Simulation summary

| formula | space group | case | theory | remark | result | experiment |
|---|---|---|---|---|---|---|
| Mg1 Pd2 Sr1 Zn1 | I-4m2 | - | AM05 | doubtful: it includes the strain energy of another functional's geometry | E_form -0.50 eV/atom | - |
| Ag1 Ca1 Se4 Sr1 Y1 | P2/m | (001) in-plane biaxial strain of +0.8% | r²SCAN | without LO-TO splitting | highest phonon wavenumber at q = 0 (without LO–TO splitting) 225 cm⁻¹ | - |
| ordered Hf0.5Zr0.5O2 | Cmmm | (100) in-plane biaxial strain of +1% | PET-MAD-S 1.6 (machine-learned potential) | - | volume per atom 12.9 A^3/atom | - |
| KAlSeTe | I212121 | +3.6% uniaxial strain along [010] | DD-r2SCANH | - | calculated smallest valence-to-conduction band gap at the same k-point 3.966 eV | - |
| In1 Zr8 | I4/mmm | - | GGA-PBEsol | - | C33 117.3 GPa; C44 59.18 GPa; Poisson's ratio from the Hill-averaged bulk and shear moduli 0.336; longitudinal sound velocity vl (polycrystalline) 4.576 km/s; transverse sound velocity vt of the polycrystalline aggregate 2.272 km/s; elastic-constant Debye temperature TD 270.9 K | - |
| ZnSiPSb | Cc | +0.75% biaxial strain in the (001) plane | HSE | - | calculated smallest valence-to-conduction band gap at the same k-point 1.385 eV | - |
| Ba1 Cd1 In1 Pd1 | R3m | - | MACE-MPA-0 (machine-learned potential) | without LO-TO splitting | highest phonon wavenumber at q = 0 (without LO–TO splitting) 139 cm⁻¹ | - |
| ordered HgS0.5Se0.5 | Pmc21 | - | GGA-PBEsol | - | polycrystalline shear modulus in the Voigt-Reuss-Hill approximation 14.39 GPa; VRH-averaged elastic modulus E 39.72 GPa; Poisson's ratio from the Hill-averaged bulk and shear moduli 0.380; longitudinal sound velocity vl (polycrystalline) 3.075 km/s; transverse sound velocity vt of the polycrystalline aggregate 1.353 km/s; elastic-constant Debye temperature TD 151.5 K | - |
| Li1 Rb1 S2 Zn1 | C2/c | - | GGA-PBEsol | - | ⟨ε∞⟩ 4.457; static refractive index n(0) averaged over directions 2.111 | - |
| In1 K2 S4 Sc1 | P-3m1 | - | HSE | doubtful | hole eff. mass (directional harmonic avg.) 0.583 m0 | - |
| Pb2 S1 Se4 Te1 Zn4 | Cm | - | HSE | - | calculated smallest valence-to-conduction band gap at the same k-point 2.200 eV | - |
| Ba1 Cu2 O3 Se1 Ti1 | P1 | - | GGA-PBEsol | - | bulk modulus 51 GPa | - |
| Be4 O1 Se3 | P-43m | [110] axis strained uniaxially by -2% | DFT-LDA | without LO-TO splitting | highest phonon wavenumber at q = 0 (without LO–TO splitting) 668 cm⁻¹ | - |
| ScC2 | P6/mmm | - | HSE03 | - | calculated bandgap energy 0.00 eV | - |
| C2 Nb1 Ti1 | P-6m2 | - | GGA-PBEsol | - | electron-phonon resistivity at 300 K 15.5 uOhm cm | - |
| Ag1 Rb3 Te1 | P63/m | - | HSE | doubtful | density of electronic states g(E) within roughly 0.2 eV on either side of the Fermi level 0.406 states/eV per atom | - |
| Ba3 Ga1 O1 | Pm-3m | - | HSE | - | volume per atom 32.1 A^3/atom | - |
| Mo1 O4 Zn1 | I41/a | - | SG4 | - | calculated bandgap energy 1.68 eV | Mo1 O4 Zn1 (wolframite, P2/c): band gap 3.22 eV |
| Cu1 Ga1 Hg2 Se4 | I-42m | - | PET-OMAD-S (machine-learned potential) | - | E_form -0.32 eV/atom | - |
| At2 Cd1 | R-3m | - | rVV10 | - | me* 0.10 m0 | - |
| Mo1 Si1 Ti1 | P-62m | - | PET-OMat-S (machine-learned potential) | - | softest optical mode frequency at q = 0 (negative if unstable) 96.14 cm⁻¹ | - |
| Al1 As2 N1 Sb2 | P3m1 | - | GGA-PBEsol | - | density of electronic states g(E) within roughly 0.2 eV on either side of the Fermi level 0.316 states/eV per atom | - |
| Hg1 P2 | Pna21 | - | GGA-PBEsol | - | softest optical mode frequency at q = 0 (negative if unstable) 41.73 cm⁻¹; ⟨ε∞⟩ 13.23; static refractive index n(0) averaged over directions 3.637 | - |
| Ag2 Al1 | P-62m | - | PET-OMAD-S (machine-learned potential) | - | volume per atom 16.1 A^3/atom | - |
| V4Pd | I4/mmm | - | PET-MAD-S 1.6 (machine-learned potential) | - | polycrystalline shear modulus in the Voigt-Reuss-Hill approximation 46.07 GPa; VRH-averaged elastic modulus E 126.3 GPa; C11 222.4 GPa; C12 127.8 GPa; C13 132.2 GPa; C33 231.8 GPa | - |
| MgLa2SiO6 | R-3 | - | GGA-PBEsol | without LO-TO splitting | highest phonon wavenumber at q = 0 (without LO–TO splitting) 756 cm⁻¹ | - |
| Br5 Cl1 Cs2 Ga2 | P1 | - | GGA-PBEsol | - | me* 0.82 m0 | - |
| ZB InP | - | [110] axis strained uniaxially by +0.8% | GGA-PBEsol | - | strain energy per atom 0.438 meV atom⁻¹; applied uniaxial stress (σ > 0 for tension) 0.690 GPa | - |
| SnPt2S2Te3Se | Cm | - | rMS-RPBEl | - | density of electronic states g(E) within roughly 0.4 eV on either side of the Fermi level 0.209 states/eV per atom | - |
| half-Heusler VNiSb | - | P = 2.5 GPa | HSE | - | density of electronic states g(E) within roughly 0.2 eV on either side of the Fermi level 0.329 states/eV per atom; spin polarization around the Fermi energy 76.69 %; largest local magnetic moment (spin contribution) 2.274 μ_B | - |
| Hf1 Mg2 N4 Ta1 | P2/m | - | r²SCAN | - | crystal density 8.957 g/cm³; average nearest-neighbor distance ⟨dNN⟩ 2.179 angstrom; cell parameter a 5.400 angstrom; length of lattice vector b 3.108 angstrom; lattice parameter c 5.429 angstrom; lattice angle β of the conventional cell 109.2 ° | - |
| PdCu2 | C2/m | +2.4% uniaxial strain along [100] | GGA-PBEsol | - | softest optical mode frequency at q = 0 (negative if unstable) 109.6 cm⁻¹ | - |